## HfMg₂Br₆ (#156)
r2SCAN+rVV10 results
remark: the crystal is unstable
energy required to release solid Br: 1.40 eV per atom

## vacancy-ordered double perovskite ZrCs₂Br₆
r2SCAN+rVV10 results
energy required to release solid Br: 2.24 eV per atom
mass fraction released as Br in the first step: 28.7 %